First-principles data

| Compound | Symmetry | Case | Method | Remark | Result |
|---|---|---|---|---|---|
| MnFe9CoPt | P4mm | neutral Fe vacancy (site 3 of 6), 24-atom cell | r2SCAN+rVV10 | - | density of states within about 0.4 eV of the Fermi level 0.605 states/eV per atom; spin polarisation near the Fermi level -55.96 %; net spin moment of the cell 59.42 μB; largest spin moment on one atom 3.623 μB |
| AuCu4 | Immm | - | DFT (PBEsol) | - | density of states within about 0.4 eV of the Fermi level 0.297 states/eV per atom |
| orthorhombic AgCuIn4 | Fmmm | neutral Ag_i defect, calculated in a cell of 24 atoms | GAM | doubtful | density of states within about 0.4 eV of the Fermi level 0.302 states/eV per atom |
| rhombohedral Ca3Rh8In | R3m | Pt_Rh defect (site 2 of 4), 1 out of 32 | HSEsol | - | density of states within about 0.4 eV of the Fermi level 0.576 states/eV per atom |
| triclinic Ta3NbC | P-1 | - | HISS | - | density of states within about 0.4 eV of the Fermi level 0.550 states/eV per atom |
| tetragonal HfTaSi | P4/mbm | - | r2SCAN+SOC | - | density of states within about 0.4 eV of the Fermi level 0.479 states/eV per atom |
| orthorhombic CaCu2O3 | Pmmn | Ga_Cu defect, 1 out of 16 | HISS | - | density of states within about 0.4 eV of the Fermi level 0.178 states/eV per atom |
| Fe6Ga2B | P31m | neutral Fe vacancy (9-fold site), 27-atom cell | DFT (PBEsol) | - | density of states within about 0.4 eV of the Fermi level 0.758 states/eV per atom; spin polarisation near the Fermi level -30.93 %; net spin moment of the cell 35 μB; largest spin moment on one atom 2.324 μB |
| triclinic CoCuAu4Sn8 | P-1 | - | DFT (PBEsol) | - | density of states within about 0.4 eV of the Fermi level 0.420 states/eV per atom; energy of mixing from CoAu2Sn4 and CuAu2Sn4 in the C2/m structure -2.103 meV/atom |
| A15 wolfram | - | - | WC | - | density of states within about 0.4 eV of the Fermi level 0.444 states/eV per atom |
| rhombohedral calcium subnitride | R-3m | neutral O_i defect, calculated in a cell of 36 atoms | SOGGA | - | density of states within about 0.4 eV of the Fermi level 0.287 states/eV per atom |
| γ-TiAl | P4/mmm | In substituting for Ti, 1 in 16 | HSE06 hybrid DFT | - | density of states within about 0.4 eV of the Fermi level 0.550 states/eV per atom |
| 2H-niobium(IV) telluride | P63/mmc | neutral Te_i defect, calculated in a cell of 24 atoms | HSE06+D3(BJ) | - | density of states within about 0.4 eV of the Fermi level 0.327 states/eV per atom |
| rhombohedral Pt2NiCuAl2 | R3m | neutral V_Cu defect, calculated in a cell of 24 atoms | r2SCAN+SOC | - | density of states within about 0.4 eV of the Fermi level 0.527 states/eV per atom |
| tetragonal Y5Ag2In | I4/mcm | neutral V_Y defect (14-fold site), calculated in a cell of 32 atoms | DFT (PBEsol) | - | density of states within about 0.4 eV of the Fermi level 1.240 states/eV per atom |
| tetragonal Co5Pd3 | I4/mmm | Ni_Co defect (next to 8 Co and 4 Pd), 1 out of 20 | DFT-LDA | - | density of states within about 0.4 eV of the Fermi level 1.235 states/eV per atom; spin polarisation near the Fermi level -64.31 %; net spin moment of the cell 37.45 μB; largest spin moment on one atom 1.757 μB |
| trigonal Ta3TiV2C6 | P3m1 | Si_C defect (site 2 of 6), 1 out of 24 | DFT (PBEsol) | - | density of states within about 0.4 eV of the Fermi level 0.390 states/eV per atom |
| monoclinic GaBPSb | Cm | neutral V_B defect (site 3 of 3), calculated in a cell of 24 atoms | rev-vdW-DF2 | - | density of states within about 0.4 eV of the Fermi level 0.160 states/eV per atom |
| trigonal YZr2N3 | P-3m1 | Hf_Zr defect, 1 out of 8 | r2SCAN meta-GGA | - | density of states within about 0.4 eV of the Fermi level 0.276 states/eV per atom |
| monoclinic Au5Ag4In3 | Cm | - | BLYP | doubtful | density of states within about 0.4 eV of the Fermi level 0.263 states/eV per atom |
| monoclinic Pt4Pd3Ni | C2/m | neutral Pd_Ni defect, calculated in a cell of 32 atoms | DFT (PBEsol) | - | density of states within about 0.4 eV of the Fermi level 1.529 states/eV per atom; spin polarisation near the Fermi level -12.66 %; net spin moment of the cell 5.481 μB; largest spin moment on one atom 0.754 μB |
| tetragonal MnFe2ZnN | P4/mmm | - | r2SCAN meta-GGA | - | density of states within about 0.4 eV of the Fermi level 0.506 states/eV per atom; spin polarisation near the Fermi level -64.81 %; shear modulus (Hill average) 61.53 GPa; Young's modulus (Hill average) 165.1 GPa; elastic constant C11 327.1 GPa; elastic constant C12 151.4 GPa |
| orthorhombic LaHfAu2Ga2 | Amm2 | neutral V_Ga defect, calculated in a cell of 24 atoms | r2SCAN meta-GGA | doubtful: the average over energy may be far from the value at the Fermi level itself, and can even change the other way | density of states within about 0.4 eV of the Fermi level 0.599 states/eV per atom |
| Zr6InC | R-3 | - | r2SCAN meta-GGA | - | density of states within about 0.4 eV of the Fermi level 0.881 states/eV per atom |